DFT results

PET-MAD-S 1.6 (machine-learned potential) predicts that tetragonal Zr2N2O (I4/mmm) (remark: without LO-TO splitting) has a highest phonon wavenumber at q = 0 (without LO–TO splitting) of 729 cm⁻¹.
rev-vdW-DF2 predicts that trigonal Ta3C2 (P-3m1) has a volume per atom of 13 Å³/atom.
DFT (PBEsol) gives rhombohedral Zn5S2SeTe2 (R3m) (+0.5% uniaxial deformation along [1-100]) a volume per atom of 23 Å³/atom.
DFT (PBEsol) predicts that NaGdSe2 (R-3m) (-0.8% biaxial strain in the (0001) plane) has a volume per atom of 25 Å³/atom.
HSE06 hybrid DFT gives rhombohedral LaYSnSe (R3m) a N(E) within ~0.2 eV of EF of 0.246 states/eV per atom and an average electron speed at the Fermi level of 5.041 10⁵ m/s.
DFT (PBEsol) gives tetragonal Ba2Sc2O5 (P4/mmm) (pressure: 3 GPa) a volume per atom of 15 Å³/atom.
DFT (PBEsol) gives Na4Be4AsP3 (I4mm) a volume per atom of 16 Å³/atom.
r2SCAN+D3(BJ) predicts that SbO2At (Cmcm) (+2% biaxial strain in the (001) plane, other dimensions held) (remark: without LO-TO splitting) has a highest phonon wavenumber at q = 0 (without LO–TO splitting) of 680 cm⁻¹.